DFT results

1. PbCd5S2Se4 in Cm, +1.5% uniaxial strain along [010]: MACE-MPA-0 (machine-learned potential) energy difference ΔE with respect to the unstrained lattice 0.647 meV atom⁻¹, longitudinal stress in uniaxial tension (+) or compression (−) 0.451 GPa
2. ScBiMn2O6 in R3, +2.4% strain applied along the [0001] axis: MACE-MPA-0 (machine-learned potential) energy difference ΔE with respect to the unstrained lattice 3.073 meV atom⁻¹, longitudinal stress in uniaxial tension (+) or compression (−) 3.286 GPa
3. ordered Sn0.125Si0.875 in P3m1, biaxial ε_∥ = +1%, (0001) plane: GFN1-xTB (tight binding) energy difference ΔE with respect to the unstrained lattice 2.019 meV atom⁻¹, average in-plane stress (tensile positive) 1.525 GPa
4. ordered Sn0.125Ge0.125Si0.75 in Cm, biaxial ε_∥ = -0.8%, (010) plane: PET-MAD-S 1.6 (machine-learned potential) energy difference ΔE with respect to the unstrained lattice 1.550 meV atom⁻¹, average in-plane stress (tensile positive) -1.368 GPa
5. cubic BaZrO3 in Pm-3m, +2.25% [001] uniaxial strain, lateral dimensions fixed: rigid-ion Morse (force field) energy difference ΔE with respect to the unstrained lattice 7.965 meV atom⁻¹, longitudinal stress in uniaxial tension (+) or compression (−) 7.315 GPa
6. BaTiO3 in Amm2, -0.75% biaxial strain in the (010) plane: PET-OMat-S+D3(BJ) (machine-learned potential) energy difference ΔE with respect to the unstrained lattice 1.432 meV atom⁻¹, average in-plane stress (tensile positive) -2.376 GPa
7. AgIn in Pm, +1.6% biaxial strain in the (001) plane: DFT (PBEsol) energy difference ΔE with respect to the unstrained lattice 2.725 meV atom⁻¹, average in-plane stress (tensile positive) 1.121 GPa
8. YLuTa2O8 in P2, biaxial ε_∥ = -1.2%, (010) plane: MACE-MPA-0+D3(BJ) (machine-learned potential) energy difference ΔE with respect to the unstrained lattice 3.615 meV atom⁻¹, average in-plane stress (tensile positive) -4.022 GPa
9. MgCdSn2Se4 in Cmmm, +0.8% strain applied along the [001] axis: SevenNet-l3i5 (machine-learned potential) energy difference ΔE with respect to the unstrained lattice 0.263 meV atom⁻¹, longitudinal stress in uniaxial tension (+) or compression (−) 0.422 GPa
10. ZrN in P63/mmc, biaxial ε_∥ = -0.5%, (11-20) plane: PET-MAD-S 1.6 (machine-learned potential) energy difference ΔE with respect to the unstrained lattice 1.006 meV atom⁻¹, average in-plane stress (tensile positive) -2.784 GPa
11. W2MoSi6 in C222, -1.5% strain applied along the [001] axis: DFT (PBEsol) energy difference ΔE with respect to the unstrained lattice 3.599 meV atom⁻¹, longitudinal stress in uniaxial tension (+) or compression (−) -5.787 GPa
12. Pb2Sn2TeSSe2 in P4/mmm, -0.75% biaxial strain in the (100) plane: DFT-LDA energy difference ΔE with respect to the unstrained lattice 1.031 meV atom⁻¹, average in-plane stress (tensile positive) -0.833 GPa
13. ordered CuTe0.5Se0.5 in P-6m2, biaxial ε_∥ = -2%, (0001) plane: MACE-MPA-0 (machine-learned potential) (remark: doubtful: it relaxed to a cell whose proportions differ from the given one's by over 8%) energy difference ΔE with respect to the unstrained lattice 3.401 meV atom⁻¹, average in-plane stress (tensile positive) -1.434 GPa
14. ScTaO4 in Cmc21, +2.4% strain applied along the [100] axis: r2SCAN meta-GGA energy difference ΔE with respect to the unstrained lattice 4.659 meV atom⁻¹, longitudinal stress in uniaxial tension (+) or compression (−) 5.183 GPa
15. TiW in Cmmm, biaxial ε_∥ = +1%, (001) plane: EAM (force field) energy difference ΔE with respect to the unstrained lattice 3.891 meV atom⁻¹, average in-plane stress (tensile positive) 3.670 GPa
16. liberite (Li2BeSiO4), +1.5% strain applied along the [010] axis: optB88-vdW (remark: doubtful: the cell isn't fully relaxed) energy difference ΔE with respect to the unstrained lattice 0.979 meV atom⁻¹, longitudinal stress in uniaxial tension (+) or compression (−) 2.064 GPa
17. CdTe, under biaxial strain of +1.5% in the (001) plane, other dimensions fixed: r²SCAN+D3(BJ) energy difference ΔE with respect to the unstrained lattice 4.177 meV atom⁻¹, average in-plane stress (tensile positive) 1.284 GPa
18. SnSi2GeO8 in C2, +2.4% strain applied along the [010] axis: PET-OMat-S (machine-learned potential) energy difference ΔE with respect to the unstrained lattice 0.900 meV atom⁻¹, longitudinal stress in uniaxial tension (+) or compression (−) 0.767 GPa
19. B2 AlRu in Pm-3m, -3% uniaxial strain along [111]: SevenNet-l3i5 (machine-learned potential) energy difference ΔE with respect to the unstrained lattice 6.672 meV atom⁻¹, longitudinal stress in uniaxial tension (+) or compression (−) -5.712 GPa
20. Fe2CoNiB4 in Pm, under biaxial strain of +3% in the (010) plane, other dimensions fixed: MACE-MPA-0 (machine-learned potential) energy difference ΔE with respect to the unstrained lattice 21.38 meV atom⁻¹, average in-plane stress (tensile positive) 13.46 GPa
21. B20 CoSi, biaxial ε_∥ = +1%, (001) plane: DFT (PBEsol) energy difference ΔE with respect to the unstrained lattice 2.689 meV atom⁻¹, average in-plane stress (tensile positive) 4.199 GPa
22. ordered Ge0.5Si2.5N4 in Pm, +3% strain applied along the [010] axis: GFN1-xTB (tight binding) energy difference ΔE with respect to the unstrained lattice 9.637 meV atom⁻¹, longitudinal stress in uniaxial tension (+) or compression (−) 8.843 GPa
23. CrGeTe3, 2D slab, isotropic in-plane strain of -2.4%: MACE-MPA-0 (machine-learned potential) energy difference ΔE with respect to the unstrained lattice 10.65 meV atom⁻¹, average in-plane stress (tensile positive) -1.791 N/m
24. Cs3TaO8 in I-42m, under biaxial strain of +3% in the (110) plane, other dimensions fixed: PET-OMat-S (machine-learned potential) energy difference ΔE with respect to the unstrained lattice 5.535 meV atom⁻¹, average in-plane stress (tensile positive) 1.312 GPa
25. TiSe2O6 in P21/c, biaxial ε_∥ = -1.5%, (100) plane: SevenNet-0 (machine-learned potential) energy difference ΔE with respect to the unstrained lattice 0.966 meV atom⁻¹, average in-plane stress (tensile positive) -0.731 GPa
26. PtNi3Cu2Al4 in P3m1, -0.5% biaxial strain in the (10-10) plane: EAM (force field) energy difference ΔE with respect to the unstrained lattice 0.182 meV atom⁻¹, average in-plane stress (tensile positive) -0.392 GPa
27. Cd3Be3S5Se in P3m1, +2% uniaxial strain along [0001], other dimensions held: PET-MAD-S 1.6 (machine-learned potential) energy difference ΔE with respect to the unstrained lattice 3.948 meV atom⁻¹, longitudinal stress in uniaxial tension (+) or compression (−) 3.133 GPa
28. GaS, 2D slab, uniaxially strained in-plane by +3%, normal to a shortest lattice vector: PBE+D4 energy difference ΔE with respect to the unstrained lattice 6.315 meV atom⁻¹, 2D uniaxial stress σ (positive in tension) 2.360 N/m
29. Cu15Al4 in P4/mmm, biaxial ε_∥ = +1.5%, (001) plane: EAM (force field) energy difference ΔE with respect to the unstrained lattice 1.872 meV atom⁻¹, average in-plane stress (tensile positive) 1.590 GPa
30. Mg2GeSiO6 in R3, -2.4% biaxial strain in the (0001) plane: rigid-ion Morse (force field) energy difference ΔE with respect to the unstrained lattice 17.85 meV atom⁻¹, average in-plane stress (tensile positive) -12.89 GPa
31. inverse Heusler Mn2CoAl in F-43m, +2.4% biaxial strain in the (001) plane, other dimensions held: MACE-MPA-0 (machine-learned potential) energy difference ΔE with respect to the unstrained lattice 10.92 meV atom⁻¹, average in-plane stress (tensile positive) 5.886 GPa
32. ScGaN2 in R-3m, -0.5% biaxial strain in the (0001) plane: DFT-LDA energy difference ΔE with respect to the unstrained lattice 0.856 meV atom⁻¹, average in-plane stress (tensile positive) -2.748 GPa